compound & symmetry & system & method & mean Fermi velocity v$_{F}$ [×10⁵ m/s] \\
\hline
In1 Lu1 Rh1 & Pnma & r2SCAN-relaxed structure, b < a < c & hybrid DFT (HSE06) & 6.41 \\
Rh3Tl2S2 & R-3m & r2SCAN structure & DFT (r2SCAN) & 3.41 \\
FeB-type titanium monosilicide & - & structure optimized with r2SCAN, axes chosen so that a > c > b & hybrid DFT (HSE06) & 4.83 \\
Hf1 Si1 V1 & P4/nmm & at the r2SCAN equilibrium geometry & LAK & 5.19 \\